RPBE//r2SCAN+rVV10 run on OH-covered a-SiO2 with 4.1 OH nm⁻², reaction O-H* + O-SnCl3* → (O)2SnCl2* + HCl (later ligand exchange; following O-H* + SnCl4 → O-SnCl3* + HCl; the grafted Sn is bonded to one O and one OH of the surface), 1.45 nm² cell (remark: r2SCAN+rVV10 missed its lab check on barriers; one patch of a glass that a learned potential made) finished: activation barrier = 0.93 eV, reverse barrier (from the adsorbed products) = 0.39 eV, overall barrier (largest rise from any state to a later one, desorption included) = 0.93 eV